Calculations on the 197Au Mössbauer spectrum of La2Ir4AuSb3 (space group P-4m2) with r2SCAN yield a Mössbauer quadrupole splitting of gold of 0.25 mm/s, an electric field gradient (EFG) Vzz at gold nuclei of 2.34 ×10²¹ V/m² and an electric field gradient asymmetry η at the gold nucleus of 0.00. With r²SCAN + SOC, we obtain for hexagonal GeSb4Te7 (space group P-3m1) (remark: The undoped crystal's own electrons and holes change the coefficient by 10 μV/K or more up to 10¹⁸ per cm³ at 300 K, up to 10¹⁹ at 600 K and up to 10²⁰ at 900 K, and the second set's often at heavier doping and lower temperature too. Those values hang on the gap, and on giving electrons and holes the same relaxation time. r2SCAN usually makes a gap too narrow. HSE06 gives these bands a gap of 0.10 eV) an undoped electrical conductivity over relaxation time at 900 K of 4.0 ×10¹⁸ per Ω m s. With r²SCAN+rVV10, we obtain for Cd2HgSe3 (space group Cc) an electric field gradient (EFG) Vzz at mercury nuclei of -0.43 ×10²¹ V/m², an electric field gradient asymmetry η at the mercury nucleus of 0.15, an abs(CQ) for Hg of 3.99 MHz and a highest-frequency Hg NQR line of 2.00 MHz. Calculations on AlAu2CdLi4 (space group P-4m2) with r2SCAN yield an electric field gradient (EFG) Vzz at gold nuclei of 6.81 ×10²¹ V/m², an electric field gradient asymmetry η at the gold nucleus of 0.70, an abs(CQ) for Au of 90.1 MHz and a highest-frequency Au NQR line of 48.6 MHz. With r2SCAN, we obtain for Hf5K4O12 (space group P-3m1) a polaron-renormalized electron effective mass of 2.6 m_e. Calculations on wurtzite GeSi (space group P63mc) with r2SCAN yield a largest linear electro-optic coefficient of 0.07 pm/V, a (n³r)_max of 3.31 pm/V and a maximum n³r/ε with ε along the applied field of 0.25 pm/V. With r²SCAN + SOC, we obtain for Cr2W3 (space group P4/mmm) a magnetocrystalline anisotropy K of 0.38 MJ/m³ and a MCA energy of 0.085 meV per magnetic atom. Calculations on AlFe2Pt8 (space group C2/m) with r²SCAN + SOC yield a magnetocrystalline anisotropy K of 2.58 MJ/m³, a MCA energy of 1.3 meV per magnetic atom, a μ₀H_a of 11 T, a dimensionless magnetic hardness (κ) of 2.96 and a theoretical maximum energy product of 74 kJ/m³. Calculations on CuNiRh (space group P3m1) with r²SCAN + SOC yield a Rh orbital moment for magnetization along the c axis of 0.017 μB, a Cu orbital moment for magnetization along the c axis of 0.002 μB, an orbital magnetic moment of rhodium with spins along the a axis of 0.040 μB and an orbital magnetic moment of copper with spins along the a axis of 0.002 μB. Calculations on HfIr2Ta (space group P4/mmm) with r2SCAN yield an abs(CQ) for Ta of 470 MHz, a highest-frequency Ta NQR line of 101 MHz, an electric field gradient (EFG) Vzz at iridium nuclei of -5.23 ×10²¹ V/m², an electric field gradient asymmetry η at the iridium nucleus of 0.00, an abs(CQ) for Ir of 103 MHz and a highest-frequency Ir NQR line of 51.6 MHz. Calculations on Al_Ge in clinopyroxene CaGe2O6Zn (space group C2/c) (in the growth environment that most promotes this defect) with r²SCAN with HSE06 band edges (remark: further charges may be stable) yield a ΔEf(q = 0) with the Fermi energy at the VBM of 2.11 eV and a ΔEf(q = -1) with the Fermi energy at the VBM of 3.58 eV. With r²SCAN + SOC, we obtain for Fe6NiPd5 (space group Immm) an orbital moment μL of Ni for b-axis magnetisation of 0.049 μB and a Ni orbital moment for magnetization along the c axis of 0.052 μB. With r²SCAN + SOC, we obtain for p-type transport in C4H6FKN2O6S (space group P-1) (remark: The holes are so heavy that they may hop rather than move in bands, which the calculation assumes) a peak relaxation-time-normalized power factor at room temperature of 3.3 ×10¹⁰ W/(m K² s), a peak relaxation-time-normalized power factor at 600 K of 2.5 ×10¹⁰ W/(m K² s) and a peak relaxation-time-normalized power factor at 900 K of 2.0 ×10¹⁰ W/(m K² s). With r²SCAN+rVV10, we obtain for neutral Vac_Ru in AgF7Ru (space group P21/c) (Ru-rich growth conditions) (remark: ends as Ag on Ru's site, 5.0 Å from a vacancy of Ag) a formation energy E_f of 10.68 eV. Calculations on AlVW (space group P3m1) with r2SCAN yield an E_hull of 61 meV/atom. With r2SCAN, we obtain for La4Zn (space group I4/mmm) an electric field gradient asymmetry η at the zinc nucleus of 0.00.